Simulation summary

OsHBr6 in C2/m, no. 12, pressure: 8 GPa
functional: r²SCAN+D3(BJ)
total magnetic moment per atom: 0.0 μB per atom

In4PAsSb2 in Pmm2
functional: HSE06 hybrid DFT
theoretical E_gap: 0.4 eV

ZnAg2GeS3Se in Cm, no. 8
functional: r2SCAN meta-GGA
theoretical minimum direct energy gap: 0.766 eV

Al2CaS4 in I422, no. 97
functional: DFT (PBEsol)
volume per atom: 21 A^3/atom

Ag5Ba2AsSe5S in Cm, no. 8
functional: r2SCAN meta-GGA
minimum optical phonon frequency ω_min at the Γ point (imaginary modes negative): -156.6 cm-1

IrNi2GaB in P4/mmm
functional: optB86b-vdW
ΔH_f: -0.2 eV per atom

PbHgCu2S4 in I-42m, no. 121, -1% biaxial strain parallel to (001)
functional: HSE06 hybrid DFT
minimum optical phonon frequency ω_min at the Γ point (imaginary modes negative): 46.61 cm-1

IrRuSrSe6 in P312, no. 149
functional: DFT (PBEsol)
c33: 69.99 GPa
c44: 31.84 GPa
ν_VRH: 0.342
polycrystalline longitudinal elastic wave velocity v_l: 3.952 km s⁻¹
transverse sound velocity v_t of the polycrystalline aggregate: 1.939 km s⁻¹
Debye temperature from elastic wave velocities: 229.3 K

Sn2AgTe3 in Immm, no. 71
functional: DFT-LDA
ΔH_f: -0.2 eV per atom

Mo2PdIr5 in Amm2
functional: PET-OMAD-S (machine-learned potential)
ΔH_f: -0.3 eV per atom

wolframite-type InVO4 in P2/c, -0.75% biaxial strain in the (100) plane
functional: HSE06 hybrid DFT
theoretical minimum direct energy gap: 3.089 eV

Ag4Ca2Ba2AsP3 in Cm, no. 8
functional: PET-MAD-S 1.6 (machine-learned potential)
volume per atom: 24 A^3/atom

Cu3SbS4 in P-43m
functional: DFT (PBEsol)
electronic DOS in a window of about ±0.2 eV centered on the Fermi energy: 0.283 states/eV per atom
G_H: 24.77 GPa
Young's modulus (Voigt–Reuss–Hill average): 67.50 GPa
c11: 103.9 GPa
c12: 71.06 GPa
c44: 32.65 GPa

MoTiGe in P4/nmm, no. 129
functional: DFT (PBEsol)
minimum optical phonon frequency ω_min at the Γ point (imaginary modes negative): 64.73 cm-1

Pd6Ge2S in P-62m, no. 189
functional: HSE06 hybrid DFT
electronic DOS in a window of about ±0.2 eV centered on the Fermi energy: 0.283 states/eV per atom

Ca2P in I4_1/amd, no. 141
functional: optB88-vdW
electronic DOS in a window of about ±0.2 eV centered on the Fermi energy: 0.937 states/eV per atom

orthorhombic NiGe in Pnma, +3% uniaxial strain along [010]
functional: r²SCAN+rVV10
remark: doubtful
strain energy E_s: 3.986 meV per atom

CoNiGeSi in Pmn21, on the lattice of IrNiGeSi
functional: HSE03+SOC
theoretical E_gap: 0.0 eV

MgBaSi3 in I-4m2, no. 119
functional: DFT (PBEsol)
ΔH_f: -0.2 eV per atom

hexagonal ZnTe in P6_3mc, no. 186, under +3.38% shear between [1-100] and [11-20]
functional: r2SCAN meta-GGA
mean distance to the closest neighbouring atom: 2.636 Å
distance from tellurium to the closest atom in its first coordination shell: 2.636 Å
maximum first-shell bond length around tellurium: 2.658 Å

InSnSb in F-43m
functional: r2SCAN meta-GGA
volume per atom: 32 A^3/atom

Zr2P2TeSe in Imm2, no. 44
functional: DFT (PBEsol)
volume per atom: 20 A^3/atom

Co3Mn in R-3m, no. 166
functional: SevenNet-l3i5 (machine-learned potential)
G_H: 105.8 GPa
Young's modulus (Voigt–Reuss–Hill average): 289.7 GPa
c11: 596.6 GPa
c12: 356.9 GPa
c13: 204.1 GPa
c33: 615.0 GPa

LiK3O2 in Pn-3m, no. 224
functional: MACE-MPA-0 (machine-learned potential)
ΔH_f: -1.1 eV per atom